First-principles data

We ran r²SCAN on the point defect Fe_Ga in indium gallium zinc oxide (space group P2/m, No. 10) (ordered cation arrangement, net magnetization 4 μB (q = +1), 5 μB (q = 0)) (remark: this method missed its lab check) and found that its (+/0) donor level above the valence band is 0.40 eV and its donor ionization energy (+/0) is 1.39 eV.
We ran r2SCAN ΔSCF on r2SCAN+rVV10 geometries on an O atom (in C4H10AlO4; bonded to C and Al; accepting an H bond from O) of the adsorbed product of the step O-AlMe(OiPr)* + O3 → O-AlMe(OCMe2-OOOH)* (earlier: AlMe2(OiPr) monomer binds at O-H and loses Me as CH4) on silanol-terminated SiO2 (α-cristobalite, (101) face) with 4.9 single ≡Si–OH sites per nm² (coverage 0.61 × 10¹⁴ cm⁻²) (remark: its lab check passed, but had no case like this; the product may have lower forms) and found that its O 1s BE (vs. E_vac of the adsorbate-free surface, one-point calibration to experiment) is 537.03 eV, its O 1s BE shift from the substrate signal is -0.95 eV, its O 1s initial-state shift vs. the substrate line is -0.73 eV and its ΔBE_final(O 1s) vs. substrate peak is -0.22 eV.
When an O atom (bonded to 2 In, 1 Ga and 1 Zn; 3.50 Å from the defect) at an O vacancy (charge +2; the missing O was bonded to 2 In and 2 Zn; nearest metals Zn at 2.3 Å, In at 2.4 Å, Zn at 2.5 Å, In at 2.6 Å and Zn at 3.0 Å) in non-crystalline In–Ga–Zn oxide with [In]:[Ga]:[Zn] = 5:1:6 is calculated with HSE06 on r2SCAN geometries (remark: such values missed their lab check; a learned potential made the glass), the C_Q (e²qQ/h) of ¹⁷O is 2.31 MHz.
We ran r2SCAN+rVV10 on Cu_3 on Mo(110)-(2×1)-O (0.5 ML, threefold hollow sites) (lowest-energy structure found, unreacted with the surface) (remark: this method missed its lab check) and found that its binding energy per atom relative to isolated adatoms (positive = bound) is 0.29 eV, its formation energy per atom relative to the bulk metal is 0.85 eV and its binding energy per atom relative to free atoms (positive = bound) is 3.29 eV.